First-principles data

Compound & Space group & Method & V/N [Å^3/atom] \\
\hline
ordered Ge0.25Si0.75 & R3m, no. 160 & DFT (r2SCAN) & 20.7 \\
In3GaPSb3 & Pm & PBEsol+D3(BJ) & 29.7 \\